Simulation summary

compound	symmetry	case	functional	remark	result
amorphous InGaZnO4	-	Zn atom (bonded to 4 O; 3.49 Å from the defect) at an O vacancy holding two H (charge 0; as two H on metals; the missing O was bonded to 2 Ga and 1 Zn; nearest metals Ga at 1.9 Å, Zn at 2.1 Å, Ga at 2.5 Å, Ga at 3.1 Å and Zn at 3.4 Å)	r2SCAN meta-GGA	not checked against measurements; a learned potential made the glass; with the core hole its sign may differ	initial-state Zn 1s core-level binding energy shift relative to the Zn average in the defect-free film 0.17 eV; initial-state Zn 1s core-level shift (CLS) from the same atom's binding energy in the pristine structure 0.16 eV
wurtzite Al0.75Sc0.25N co-doped with Zn (8.33% of cation sites) and Hf (8.33% of cation sites)	-	zero pressure, one Al28Sc12Hf4Zn4N48 SQS	r2SCAN+rVV10	-	effective number of nearest neighbors of Al 3.9; average bond length of Al 1.903 Å; effective number of nearest neighbors of Hf 4.0; average bond length of Hf 2.039 Å; effective number of nearest neighbors of Sc 4.0; average bond length of Sc 2.083 Å
intermediate of the gas-phase ligand exchange Ru(EtCp)(dmpd) + AlH3 → RuH(EtCp) + AlH2(dmpd)	-	singlet, with both the old and the new bonds; dmpd: 2,4-dimethylpentadienyl	r2SCAN-D4//ωB97X-D3(BJ)	not checked against measurements	enthalpy relative to the separated reactants at 298 K -128.9 kJ/mol
α-SnO	P4/nmm	interstitial F	HSE06 hybrid DFT	a lower state may be missing; a charge may not be stable; a further charge may be stable; this method missed its lab check	max. stable charge state q 1 e; lower end of the stable charge-state range -1 e
HfO2 (polar orthorhombic, No. 29) doped with In and Nb on 6.25% and 6.25% of the cation sites respectively	-	fully relaxed at zero stress, one Hf28In2Nb2O64 special quasirandom structure, uniform switching path that exchanges the polar and spacer layers	r2SCAN+rVV10	this method missed its lab check; real films switch at far lower fields	intrinsic coercive field for forward switching, from the steepest slope of the energy path 14.4 MV/cm; Ec (intrinsic, max. path slope, backward) 14.5 MV/cm
the gas-phase reaction Sn(hmds)2 + HF → SnF(hmds) + SiMe3(NHSiMe3)	-	hmds: bis(trimethylsilyl)amido	ωB97M(2)//PBE0-D3(BJ)	not checked against measurements	ΔH(298 K) of reaction -78.4 kJ/mol
amorphous In-Ga oxide (In:Ga = 1:1)	-	H atom (of a hydroxyl; nearest O at 0.981 and 1.78 Å; its O has In at 2.07 Å (which has 4 O), In at 2.18 Å (5 O)) at interstitial H (charge +1; as a hydroxyl; nearest metals In at 2.6 Å, In at 2.7 Å, Ga at 2.8 Å, In at 2.8 Å and Ga at 2.9 Å)	r2SCAN meta-GGA	such values missed their lab check, which had only other elements; a learned potential made the glass	C_Q(²H) 0.240 MHz; quadrupole asymmetry parameter η 0.07
wurtzite Ga0.75Sc0.25N alloyed with La at 12.5% of the cation sites	-	σ = 0, monodomain, single SQS configuration, Ga30Sc12La6N48	r2SCAN+rVV10	-	electronic (clamped-ion) part of the piezoelectric coefficient e33 -0.90 C/m²; e33 − e33^(0), with e33^(0) the clamped-ion term 2.81 C/m²; C33 at fixed internal atomic coordinates 329 GPa
baddeleyite-type hafnium oxide	-	Li_{Hf}, in the q = -3 charge state	HSE06 hybrid DFT	rough, as an atom is too loosely held to be harmonic	radial force constant of the shortest Li–O pair 1.5 eV/Å²; bond-stretching force constant between lithium and its 2nd closest oxygen atom 0.5 eV/Å²; Li–O stretching force constant for the 3rd nearest O atom -0.5 eV/Å²; k_stretch(Li–O) for the 4th nearest O -1.1 eV/Å²; k_stretch(Li–O) for the 5th nearest O -1.1 eV/Å²; k_stretch(Li–O) for the 6th nearest O -1.0 eV/Å²
gas-phase dissociation WO2(OiPr)2 → WO(OiPr)2 + O	-	-	ωB97M-V//ωB97X-D3(BJ)	not checked against measurements	bond dissociation energy at 0 K 6.79 eV
Al3Sc (scandium trialuminide)	Pm-3m, cubic	Nb substituting for Sc at the (111) antiphase boundary, R = 1/2[1-10]	RPBE on rescaled r2SCAN geometries (VASP)	not checked against measurements; the reference site may not be converged	E_seg at the site nearest the fault plane, negative for binding -0.382 eV
wurtzite GaN alloyed with Lu at 4.17% of the cation sites	-	fully relaxed, one Ga46Lu2N48 SQS, uniform switching through the layered hexagonal (P6_3/mmc) structure	DFT-LDA	the same calculation in r2SCAN+rVV10 missed its lab check; real films switch at far lower fields	intrinsic coercive field for forward switching, from the steepest slope of the energy path 39.1 MV/cm; Ec (intrinsic, max. path slope, backward) 39.1 MV/cm
the gas-phase dissociation SnMeBr2⁺ → SnMeBr⁺ + Br	-	-	ωB97M-V//ωB97X-D3(BJ)	not checked against measurements	E_diss at 0 K 2.79 eV
scandium-doped Hf0.5Zr0.5O2, antipolar orthorhombic phase (Pbca), 6.25% of cation sites doped, 1.56% of oxygen sites vacant as compensation	-	Hf15Zr15Sc2O63 SQS supercell, one configuration, matched to the polar phase's (111) plane at +3% biaxial strain, own lowest-energy orientation	r2SCAN+rVV10	-	effective number of nearest neighbors of O 3.4; average bond length of O 2.155 Å
TaH2 (tantalum dihydride)	Fm-3m, cubic	structure optimized with r2SCAN	r2SCAN + Boltzmann transport with a constant mean free path	this method missed its lab check	Hall carrier concentration nH at 295 K (from the magnitude of the mean RH) 3.65 ×10²² cm⁻³; μ_Hall/ℓ (T = 295 K, MFP ℓ in nm) 2.33 cm²/(V s)
the gas-phase reaction HfCpCl3 + HOSiH2OSiH2OH → Hf(OSiH2OSiH2OH)Cl3 + CpH	-	path: direct proton transfer from the second OH; second reactant: a molecular model of a pair of neighbouring silanols; surface modeled: silica	transition-state theory with Eckart tunneling on ωB97M-V//ωB97X-D3(BJ)	not checked against measurements	common logarithm of the high-pressure limiting rate coefficient in cm³ molecule⁻¹ s⁻¹ at 100 °C -20.9; common logarithm of the high-pressure limiting rate coefficient in cm³ molecule⁻¹ s⁻¹ at 200 °C -20.3; common logarithm of the high-pressure limiting rate coefficient in cm³ molecule⁻¹ s⁻¹ at 300 °C -19.8; common logarithm of the high-pressure limiting rate coefficient in cm³ molecule⁻¹ s⁻¹ at 400 °C -19.5